DFT results

Task: estimate the rev-vdW-DF2 result for IrF6 on Si/Ir(211) at an Si precoverage of 3.7 atoms/nm² (periodic surface cell of 1.09 square nanometres) (remark: it may split as it lands).
Answer: nearest surface Si distance from adsorbate F 1.65 Å, nearest surface Ir distance from adsorbate F 2.08 Å and longest Ir-F bond length in the adsorbate 2.30 Å

Task: estimate the rev-vdW-DF2 result for WOF4 adsorbed on (112)-oriented, Si-terminated tetragonal WSi2 after prior adsorption of 12.9 O atoms/nm² (periodic surface cell of 1.24 square nanometres) (remark: the surface itself rearranges; it may split as it lands; may include a further rebuilding of the surface).
Answer: nearest surface Si distance from adsorbate F 1.81 Å, longest W-F bond length in the adsorbate 2.06 Å and d_W–O of the adsorbed species 1.69 Å